First-principles data

compound & space group & system & functional & remark & result \\
\hline
In$_{2}$B$_{3}$N$_{5}$ & Cm & - & r2SCAN & - & lattice constant a 10.59 Å; lattice constant b 2.804 Å; lattice constant c 7.849 Å \\
KTlTe2 & I4/mcm & - & vdW-DF-cx & - & bulk modulus 21 GPa \\
TiNb$_{2}$Si$_{3}$Ge$_{3}$ & C2 & - & HSE06 & - & bulk modulus 167 GPa \\
CuIn (100) surface & I4/m & 14.1 Å thick & r2SCAN+SOC & doubtful: it includes the strain energy of another functional's geometry & surface energy 0.89 J/m2 \\
rhombohedral nickel subselenide (0001) surface & - & 4.7 Å thick & v2-sregTM & - & work function 5.25 eV \\
Al2NP & Cm & (010) surface, 6.9 Å film & MACE-MPA-0+D3(BJ) (machine-learned potential) & - & surface energy 1.34 J/m2 \\
Sr$_{3}$Ga$_{2}$Al$_{2}$ & C2/m & Zn substituting for Al, sublattice concentration 1/8 & PBEsol & - & substitution energy 0.12 eV \\
InGaTe$_{3}$ (001) surface & P2$_{1}$/c & 11.0 Å thick & HSE06 & - & ionization potential 5.59 eV \\